r2SCAN with half a core hole gives an O atom (neighbours Ga at 1.79 Å (which has 4 O), Ga at 1.85 Å (4 O), In at 2.08 Å (6 O)) in low-density amorphous InGaZnO4 (4.75 g/cm³) (undefected host, quenched structure no. 7, broadening width 1 eV, energies corrected to reproduce the experimental peak in ZnO) (remark: such values missed their lab check; a learned potential made the glass) an O K-edge absorption onset at a cross section of 0.25 Mb of 533.03 eV, a centroid energy of the O K-edge absorption spectrum between 528 and 548 eV of 539.66 eV, a location of the 1st of 2 maxima in the O K-edge absorption cross-section of 539.0 eV and an absorption peak position E_peak at the O K edge (peak 2 of 2) of 543.3 eV.